Calculated properties

HSE06 ΔSCF on r²SCAN+rVV10 geometries run on clean anatase TiO2(101), C atom (bonded to 3 H and Si; one of 2 alike) of intact adsorbed SiMe2(NMe2)2, areal coverage of 0.86 per square nanometer (remark: not checked against measurements) finished: carbon 1s core-level shift (CLS) vs. the C atom with 3 H and one Si as nearest neighbours in the free SiMe2(NMe2)2 molecule = 0.27 eV
PBEsol ΔSCF on r²SCAN+rVV10 geometries run on hydroxylated α-Al2O3(0001), with 15.3 bridging OH per nm², C atom (in a molecule with no bond to the surface; bonded to H, 2 C and Co; one of 5 alike) of intact adsorbed CoCp(CO)2, coverage 0.73 per nm² (remark: not checked against measurements) finished: core-level C 1s binding-energy shift (relative to C bonded to H, 2 C and Co in gaseous CoCp(CO)2) = -0.94 eV
r²SCAN ΔSCF on r²SCAN+rVV10 geometries run on bare monoclinic ZrO2(-111), C atom (bonded to 3 H and C; 1.9 Å above the adsorbate-free surface's top heavy atom; one of 2 alike) of intact adsorbed AlEt3, coverage 0.75 per nm² (remark: not checked against measurements) finished: C 1s CLS (zero at C attached to 3 H and C in gas-phase AlEt3) = -0.74 eV, initial-state part of the C 1s binding-energy shift relative to C bonded to 3 H and C in gas-phase AlEt3 = 0.56 eV, core-hole screening (final-state) term of the C 1s shift relative to C bonded to 3 H and C in gaseous triethylaluminium = -1.30 eV
r²SCAN ΔSCF on r²SCAN+rVV10 geometries run on amorphous HfO2 with 6.7 OH per nm², C atom (bonded to 3 H and C; one of 3 alike) of intact adsorbed tBuNH2, coverage 0.84 per nm² (remark: not checked against measurements; one small patch, and a learned potential made the glass) finished: core-level C 1s binding-energy shift (relative to C bonded to 3 H and C in gaseous tBuNH2) = -0.83 eV, initial-state part of the C 1s shift (relative to C bonded to 3 H and C in gaseous tBuNH2) = 0.39 eV, final-state (screening) part of the C 1s shift (relative to C bonded to 3 H and C in gaseous tBuNH2) = -1.22 eV
PBEsol ΔSCF on r²SCAN+rVV10 geometries run on OH-terminated amorphous SiO2 (4.1 OH nm⁻²), C atom (in C6H16N2Zr; bonded to 3 H and C; one of 2 alike) of the adsorbed product of the step O-H* + O-Zr(NEtMe)3* → (O)2Zr(NEtMe)2* + HNEtMe (earlier: Zr(NEtMe)4 binds at O-H and loses NEtMe as HNEtMe), areal coverage of 0.69 per square nanometer (remark: not checked against measurements; one small patch, and a learned potential made the glass; the surface is metastable, as it has a lower form; the product may have lower forms) finished: core-level C 1s binding-energy shift relative to C bonded to 3 H and C in gaseous Zr(NEtMe)4 = -0.05 eV
PBEsol ΔSCF on r²SCAN+rVV10 geometries run on bare (0001) β-Si3N4, C atom (in C2F3; bonded to 2 F and C, and to Si of the surface) of reacted hexafluorobutadiene (split into C2F3 (on N and Si), C2F2 (on N and Si) and F (on Si)), areal coverage of 0.67 per square nanometer (remark: not checked against measurements; the surface is metastable, as it has a lower form; other products may be lower; less sure, as electrons probably drifted into a level that the hole pulls down) finished: C 1s core-level shift (CLS) from the line of C with bonds to 2 F and to C in gas-phase C4F6 = -1.48 eV
PBEsol ΔSCF on HSE06 geometries run on SiO2/4H-SiC(1-100) interface, C atom (bonded to 1 H at 1.10 Å and 3 Si at 1.86 to 1.87 Å; bonded to the added H; 1.1 Å into the 4H-SiC from the interface) at interstitial H (charge 0; spin moment 1 μB; 0.1 Å into the 4H-SiC from the interface) in a stack (remark: atoms' shifts narrowly missed their lab check; one small model of the interface; the mean of any spin-split line) finished: C 1s core-level shift (CLS) referenced to the average binding energy inside the 4H-SiC with the defect absent = 0.07 eV
r²SCAN ΔSCF on r²SCAN+rVV10 geometries run on clean c-TaN(100) with a distorted structure, C atom (bonded to 3 H and C) of intact adsorbed EtCOOH, areal coverage of 0.65 per square nanometer (remark: not checked against measurements; the thin slab distorts; the surface is metastable, as it has a lower form; the slab is probably too thin, so it may be 0.4 eV off; at best metastable, as a reacted form is lower) finished: C 1s core-level shift vs. C bonded to 3 H and C in gaseous propanoic acid (adsorbate-free surface work function added) = -1.74 eV, initial-state part of the C 1s shift (relative to C bonded to 3 H and C in gaseous EtCOOH, after adding the adsorbate-free surface's work function) = 0.59 eV, final-state (screening) part of the C 1s shift (relative to C bonded to 3 H and C in gaseous EtCOOH, after adding the adsorbate-free surface's work function) = -2.33 eV
r²SCAN ΔSCF on r²SCAN+rVV10 geometries run on bare AlN(10-10), C atom (in C9H17HfN2; bonded to H, 2 C and Hf; one of 5 alike) of reacted HfCp(NMe2)3 (split into C9H17HfN2 (on Al and N) and C2H6N (on Al)), coverage 0.59 per nm² (remark: not checked against measurements; other products may be lower) finished: C 1s ΔBE relative to C bound to H, 2 C and Hf in gaseous CpHf[N(CH3)2]3 = 0.15 eV, initial-state part of the C 1s shift (relative to C bonded to H, 2 C and Hf in gaseous HfCp(NMe2)3) = 1.19 eV, C 1s CLS, final-state (screening) term, relative to C bonded to H, 2 C and Hf in gaseous HfCp(NMe2)3 = -1.04 eV
RPBE ΔSCF on r²SCAN+rVV10 geometries run on bare Ta(110), C atom (in C5H12AlO; bonded to 3 H and C, and to Ta of the surface) of reacted AlMe2(OiPr) (split into C5H12AlO (on Ta) and H (on Ta)), coverage 0.81 per nm² (remark: not checked against measurements; other products may be lower) finished: core-level C 1s binding-energy shift (relative to C bonded to 3 H and C in gaseous AlMe2(OiPr), after adding the adsorbate-free surface's work function) = -0.89 eV
HSE06 ΔSCF on r²SCAN+rVV10 geometries run on 4H-SiC slab with a bare (11-20) face, C atom (in C2H5S; bonded to 3 H and C) of reacted EtSH (split into C2H5S (on Si) and H (on C)), areal coverage of 0.93 per square nanometer (remark: not checked against measurements; other products may be lower) finished: C 1s binding energy shift relative to C bonded to 3 H and C in gas-phase ethanethiol = -1.08 eV
PBEsol ΔSCF on r²SCAN+rVV10 geometries run on Si0.5Ge0.5(100)(2×1) surface with one chlorine atom bonded to each end of every dimer, C atom (in C2H4; bonded to 2 H and C, and to Si of the surface) of reacted C2H4 (inserted into a surface Ge-Si bond), areal coverage of 0.82 per square nanometer (remark: not checked against measurements; one random arrangement of the alloy; other products may be lower) finished: C 1s core-level shift (CLS) from the line of C with bonds to 2 H and to C in gas-phase C2H4 = -1.27 eV
PBEsol ΔSCF on r²SCAN+rVV10 geometries run on bare, unpassivated NiSi(010) (space group No. 62, Pnma setting, b shortest), C atom (bonded to 3 H and Al) of intact adsorbed AlMeCl2, areal coverage of 0.89 per square nanometer (remark: not checked against measurements; the thin slab distorts; the surface is metastable, as it has a lower form; at best metastable, as a reacted form is lower; a charge-transfer final state, so the main line may lie higher) finished: core-level C 1s binding-energy shift (relative to C bonded to 3 H and Al in gaseous AlMeCl2, after adding the adsorbate-free surface's work function) = -2.12 eV
PBEsol ΔSCF on r²SCAN+rVV10 geometries run on fluorine-passivated Si(100)-2×1 surface with a single F on every dimer atom, C atom (in C6H15O3Si; bonded to 3 H and C; one of 3 alike) of reacted Si(OEt)4 (split into C6H15FO3Si (with F from the slab, with no bond to the surface) and C2H5O (on Si)), areal coverage of 0.85 per square nanometer (remark: not checked against measurements; other products may be lower) finished: ΔBE(C 1s) relative to the C bonded to 3 H and C in gaseous tetraethyl orthosilicate = -0.21 eV
PBEsol ΔSCF on r²SCAN+rVV10 geometries run on bare Cu(111), C atom (bonded to 3 H and N; one of 2 alike) of intact adsorbed Me2NNH2, coverage 1.14 per nm² (remark: not checked against measurements; the hole is probably overscreened in this small cell) finished: core-level C 1s binding-energy shift (relative to C bonded to 3 H and N in gaseous Me2NNH2, a mean over 2 such atoms, after adding the adsorbate-free surface's work function) = -0.21 eV
r²SCAN ΔSCF on r²SCAN+rVV10 geometries run on bare InP(110), C atom (in C2H5Zn; bonded to 2 H, C and Zn) of the adsorbed product of the step ZnEt2 → ZnEt* + Et*, coverage 0.68 per nm² (remark: not checked against measurements; the product may have lower forms) finished: core-level C 1s binding-energy shift relative to C bonded to 2 H, C and Zn in gaseous ZnEt2 = -0.62 eV, ΔEi for C 1s relative to C bonded to 2 H, C and Zn in gaseous ZnEt2 = 1.17 eV, final-state (screening) part of the C 1s shift (relative to C bonded to 2 H, C and Zn in gaseous ZnEt2) = -1.79 eV
RPBE ΔSCF on r²SCAN+rVV10 geometries run on pristine platinum (111) substrate, C atom (bonded to 2 H, C and S) of intact adsorbed EtSH, areal coverage of 0.94 per square nanometer (remark: not checked against measurements) finished: core-level C 1s binding-energy shift (relative to C bonded to 2 H, C and S in gaseous EtSH, after adding the adsorbate-free surface's work function) = -1.05 eV
r²SCAN ΔSCF on r²SCAN+rVV10 geometries run on clean RuAl(110) slab, C atom (bonded to H, 2 C and Ru; one of 4 alike) of intact adsorbed (benzene)(1,3-cyclohexadiene)ruthenium, areal coverage of 1.00 per square nanometer (remark: not checked against measurements; partly dissociated, with a bond stretched by over 18%; at best metastable, as a reacted form is lower) finished: core-level C 1s binding-energy shift (relative to C bonded to H, 2 C and Ru in gaseous Ru(C6H6)(chd), a weighted mean over 8 such atoms, after adding the adsorbate-free surface's work function) = -1.05 eV, initial-state part of the C 1s shift (relative to C bonded to H, 2 C and Ru in gaseous Ru(C6H6)(chd), a weighted mean over 8 such atoms, after adding the adsorbate-free surface's work function) = 1.16 eV, final-state (screening) part of the C 1s shift (relative to C bonded to H, 2 C and Ru in gaseous Ru(C6H6)(chd), a weighted mean over 8 such atoms, after adding the adsorbate-free surface's work function) = -2.21 eV
PBEsol ΔSCF on r²SCAN+rVV10 geometries run on pristine aluminum (111) substrate, C atom (in C4F4; bonded to F and 2 C; C-F 1.35 Å, C-C 1.35 to 1.45 Å) of reacted hexafluorobutadiene (split into 2 × F (on Al) and C4F4 (on Al)), areal coverage of 0.91 per square nanometer (remark: not checked against measurements; other products may be lower) finished: core-level C 1s binding-energy shift (relative to C bonded to 2 C and F in gaseous C4F6, after adding the adsorbate-free surface's work function) = -3.74 eV
RPBE ΔSCF on r²SCAN+rVV10 geometries run on bare C54-TiSi2(001), C atom (bonded to 3 H and N; C-N 1.45 Å; one of 4 alike) of intact adsorbed Sn(NMe2)4, coverage 0.64 per nm² (remark: not checked against measurements; the thin slab distorts; the surface is metastable, as it has a lower form; partly dissociated, with a bond stretched by over 18%; at best metastable, as a reacted form is lower; the hole is probably overscreened in this small cell; a charge-transfer final state, so the main line may lie higher) finished: work-function-corrected C 1s binding energy shift (adsorbate-free surface Φ added) from C bonded to 3 H and N in tetrakis(dimethylamido)tin(IV) vapour = -1.42 eV
RPBE ΔSCF on r²SCAN+rVV10 geometries run on clean TiN(100) slab, C atom (in C9H24N3Zr; bonded to 2 H, N and C; C-N 1.47 Å, C-C 1.52 Å) of the adsorbed product of the step Zr(NEtMe)4 → Zr(NEtMe)3* + NEtMe*, areal coverage of 0.86 per square nanometer (remark: not checked against measurements; the product may have lower forms; the hole is probably overscreened in this small cell) finished: core-level C 1s binding-energy shift (relative to C bonded to 2 H, N and C in gaseous Zr(NEtMe)4, after adding the adsorbate-free surface's work function) = -1.30 eV
r²SCAN ΔSCF on r²SCAN+rVV10 geometries run on bare Mo(110), C atom (in C8H13Pt; bonded to H and 2 C, and to 3 Mo of the surface; one of 2 alike) of the adsorbed product of the step Pt(MeCp)Me3 → Pt(MeCp)Me2* + Me*, coverage 0.89 per nm² (remark: not checked against measurements; the product may have lower forms) finished: core-level C 1s binding-energy shift (relative to C bonded to H, 2 C and Pt in gaseous Pt(MeCp)Me3, C-C 1.43 Å, C-Pt 2.33 Å, after adding the adsorbate-free surface's work function) = -1.07 eV, initial-state part of the C 1s shift (relative to C bonded to H, 2 C and Pt in gaseous Pt(MeCp)Me3, C-C 1.43 Å, C-Pt 2.33 Å, after adding the adsorbate-free surface's work function) = 1.46 eV, final-state (screening) part of the C 1s shift (relative to C bonded to H, 2 C and Pt in gaseous Pt(MeCp)Me3, C-C 1.43 Å, C-Pt 2.33 Å, after adding the adsorbate-free surface's work function) = -2.53 eV
r²SCAN ΔSCF on r²SCAN+rVV10 geometries run on Ru(0001), with a quarter layer of O in hcp hollows (2×2), C atom (bonded to H and 2 C, and to O of the surface) of intact adsorbed CpH, coverage 0.99 per nm² (remark: not checked against measurements; a bond of the surface opens) finished: core-level C 1s binding-energy shift (relative to C bonded to H and 2 C in gaseous CpH, 1.35 and 1.49 Å from its heavy neighbours, after adding the adsorbate-free surface's work function) = 0.86 eV, initial-state part of the C 1s shift (relative to C bonded to H and 2 C in gaseous CpH, 1.35 and 1.49 Å from its heavy neighbours, after adding the adsorbate-free surface's work function) = 2.92 eV, final-state (screening) part of the C 1s shift (relative to C bonded to H and 2 C in gaseous CpH, 1.35 and 1.49 Å from its heavy neighbours, after adding the adsorbate-free surface's work function) = -2.06 eV
r²SCAN ΔSCF on r²SCAN+rVV10 geometries run on clean (111) facet of bixbyite-structured Y2O3, C atom (in C2H5S; bonded to 2 H, C and S) of reacted EtSH (split into C2H5S (on Y) and H (on O)), areal coverage of 0.52 per square nanometer (remark: not checked against measurements; other products may be lower) finished: carbon 1s core-level binding energy shift relative to C with 2 H, C and S neighbours in gaseous EtSH = -1.36 eV, initial-state part of the C 1s shift (relative to C bonded to 2 H, C and S in gaseous EtSH) = -0.06 eV, final-state (screening) part of the C 1s shift (relative to C bonded to 2 H, C and S in gaseous EtSH) = -1.30 eV